DFT results

When initially bare tetragonal SrTiO3(001), SrO-ended, after replacing 2.5 O per nm² by S (1.21 nm² cell) is calculated with r2SCAN+rVV10, the modification-induced vacuum level shift, measured against the potential deep inside the slab is 1.89 eV.